DFT results

α-cristobalite SiO2(101) with 2.4 OSiMe3 and 2.4 OH per nm², band of the umbrella of CH3 bonded to Si (5 modes per cell) at the reacting site after the step O-H* + SiMe3(NMe2) → O-SiMe3* + HNMe2, 1.6 nm² cell
functional: rev-vdW-DF2
remark: not checked against measurements; one of several forms of this termination; the product may have lower forms
I_IR per cell (E ⊥ surface): 18 km/mol